Simulation summary

Compound & Symmetry & System & Theory & Result \\
\hline
rhombohedral BiRuSc2O6 & R3, no. 146 & on the lattice of BiRuFe2O6 & LAK & average DOS within approximately ±0.2 eV of the Fermi level 0.388 states/eV per atom; near-E_F spin polarization -99.98 %; maximum local spin moment 0.789 μ_B \\
AgAuNi4Sn4 & Pm & +2.4% uniaxial strain along [010], other dimensions held & LDA & average DOS within approximately ±0.2 eV of the Fermi level 0.374 states/eV per atom; energy relative to the unstrained structure 5.680 meV per atom; uniaxial stress σ (positive in tension) 4.498 GPa \\
anti-CdI2-type dititanium oxide & - & at 4 GPa & PBE & average DOS within approximately ±0.2 eV of the Fermi level 0.356 states/eV per atom; Fermi-surface average of v_F 3.824 10⁵ m/s \\
cubic ordered Sn0.375Si0.125Ge0.5 & P-43m, no. 215 & - & rev-vdW-DF2 & average DOS within approximately ±0.2 eV of the Fermi level 0.042 states/eV per atom \\
orthorhombic RuNbO4 & Cmmm, no. 65 & +4.5% shear strain between [100] and [001] & PBE & average DOS within approximately ±0.2 eV of the Fermi level 0.572 states/eV per atom; near-E_F spin polarization -44.22 %; maximum local spin moment 0.799 μ_B; energy relative to the unstrained structure 7.834 meV per atom; σ_shear 4.857 GPa \\
Na & Im-3m & - & WC & average DOS within approximately ±0.2 eV of the Fermi level 0.468 states/eV per atom; Fermi-surface average of v_F 10.58 10⁵ m/s \\
TiHfCN & R3m & - & PBEsol & average DOS within approximately ±0.2 eV of the Fermi level 0.294 states/eV per atom; Fermi-surface average of v_F 6.726 10⁵ m/s \\
tetragonal RuCuAl4 & P4/mmm, no. 123 & at 2.5 GPa & WC & average DOS within approximately ±0.2 eV of the Fermi level 0.339 states/eV per atom \\
MoReS3Se & P3m1 & -0.5% biaxial strain in the (0001) plane & PBE & average DOS within approximately ±0.2 eV of the Fermi level 0.387 states/eV per atom \\
hexagonal HfWN2 & P-6m2, no. 187 & +4.5% shear strain between [0001] and [11-20] & LDA & average DOS within approximately ±0.2 eV of the Fermi level 0.202 states/eV per atom; Fermi-surface average of v_F 2.836 10⁵ m/s; energy relative to the unstrained structure 14.54 meV per atom; σ_shear 9.665 GPa \\
cubic TaH2 (tantalum dihydride) & Fm-3m, no. 225 & - & WC & average DOS within approximately ±0.2 eV of the Fermi level 0.359 states/eV per atom; Fermi-surface average of v_F 5.455 10⁵ m/s \\
Cu2Cd2N & P4/mmm & at 1.5 GPa & r²SCAN & average DOS within approximately ±0.2 eV of the Fermi level 0.351 states/eV per atom \\